DFT results

clean a-InGaZnO4 slab, surface Ga atom (bonded to 4 O, and to F of the adsorbate; 1.9 Å below the adsorbate-free surface's top heavy atom) beside reacted CF2 (split into CF (on Ga and O) and F (on Ga and Zn)), coverage 0.86 × 10¹⁴ cm⁻² by r2SCAN ΔSCF on r2SCAN+rVV10 geometries (remark: its lab check passed, but had no case like this; one small patch, and a learned potential made the glass; its calibration, in a metal, may not carry over; other products may be lower) → Ga 2p3/2 binding energy (referenced to the vacuum level of the adsorbate-free surface, calibrated to one measured line) 1123.76 eV
α-cristobalite SiO2(101) with 4.9 Q³ silanols/nm², Ga atom (bonded to 3 C, and to O of the surface) of intact adsorbed GaEt3, coverage 0.61 × 10¹⁴ cm⁻² by PBEsol ΔSCF on r2SCAN+rVV10 geometries (remark: its lab check passed, but had no case like this; its calibration, in a metal, may not carry over) → Ga 2p3/2 binding energy (referenced to the vacuum level of the adsorbate-free surface, calibrated to one measured line) 1121.50 eV
GaN(10-10) with coadsorbed NH2 and H, one on each first-layer Ga and N atom, respectively by HSE06 ΔSCF on r2SCAN+rVV10 geometries (remark: its lab check passed, but had no case like this; its calibration, in a metal, may not carry over) → gallium 2p3/2 ionisation energy (interior line, approx. 6 Å below the surface, relative to vacuum, calibrated against a single measured line) 1121.10 eV
β-Si3N4(0001) with 6.0 NH2 and 6.0 NH per nm², Ga atom (in C2H7GaN; bonded to N and C, and to 2 N of the surface) of the adsorbed product of the step N-GaEt2* + NH3 → N-GaEt(NH2)* + C2H6 (earlier: GaEt3 binds at N-H and loses Et as C2H6), coverage 0.67 per nm² by r2SCAN ΔSCF on r2SCAN+rVV10 geometries (remark: its lab check passed, but had no case like this; its calibration, in a metal, may not carry over; the product may have lower forms) → Ga 2p3/2 binding energy (referenced to the vacuum level of the adsorbate-free surface, calibrated to one measured line) 1120.68 eV